CsRbSn2Cl6 [P4/mmm] | PBE | hole effective mass mh* harmonically averaged over directions 0.073 m₀
Mo4SSe7 [Cm], ε_[010] = -1.6%, uniaxial | LDA | hole effective mass mh* harmonically averaged over directions 0.891 m₀